{"formula": "marcasite-type PtBi₂ (001)", "case": "10.4 Å film", "xc": "vdW-DF-cx", "remark": "doubtful", "density of states within about 0.2 eV of the Fermi level [states/eV per atom]": 0.505}
{"formula": "TaMo2Se6", "sg": "Cm", "case": "sheet, 1 layer", "xc": "r2SCAN+D3(BJ)", "density of states within about 0.2 eV of the Fermi level [states/eV per atom]": 0.444}
{"formula": "Cr₈N (100)", "sg": "P4₂/mnm, No. 136", "case": "12.4 Å film", "xc": "LDA", "density of states within about 0.2 eV of the Fermi level [states/eV per atom]": 1.029}
{"formula": "Rh₄Pt₅", "sg": "I4/mmm, No. 139", "xc": "HSE", "density of states within about 0.2 eV of the Fermi level [states/eV per atom]": 1.283}
{"formula": "VIr₂ (101)", "sg": "I4₁/amd, No. 141", "case": "7.4 Å film", "xc": "r²SCAN", "density of states within about 0.2 eV of the Fermi level [states/eV per atom]": 0.811, "spin polarisation near the Fermi level [%]": 8.48, "largest spin moment on one atom [μB]": 0.755}
{"formula": "Sc₅Ru₄In (101)", "sg": "P4/mmm, No. 123", "case": "12.6 Å film", "xc": "GGA-PBEsol", "density of states within about 0.2 eV of the Fermi level [states/eV per atom]": 0.798}
{"formula": "Ti₃MoC₄", "sg": "C2/m, No. 12", "xc": "GGA-PBEsol", "density of states within about 0.2 eV of the Fermi level [states/eV per atom]": 0.322, "shear modulus (Hill average) [GPa]": 212.2, "Young's modulus (Hill average) [GPa]": 513.3, "Poisson's ratio (Hill average)": 0.209, "longitudinal speed of sound in a polycrystal [km/s]": 9.784, "transverse speed of sound in a polycrystal [km/s]": 5.933}
{"formula": "NbWMo (110)", "sg": "C2/m, No. 12", "case": "7.8 Å film", "xc": "GGA-PBEsol", "density of states within about 0.2 eV of the Fermi level [states/eV per atom]": 0.906}